Simulation summary

Compound  Space group  Functional  Result
CaYGe3  P21/m  r²SCAN  E_form -0.68 eV/atom
Ge₃In₂Te₉Zn₃  P3m1  r2SCAN+rVV10  V/N 28.2 Å^3/atom